- (101)-oriented USb₂O₆ surface in C2/m, terminated by O (out of SbO₂), with O, SbO (out of SbO₂) and U beneath: r²SCAN+rVV10 isotropic part of the surface stress tensor (positive for tension) 0.2 N/m
- (001)-oriented Ni₇PdSi₈ surface in P-1, Ni₃PdSi₄-terminated, with Ni₄Si₄ beneath: DFT (r2SCAN) isotropic part of the surface stress tensor (positive for tension) 0.1 N/m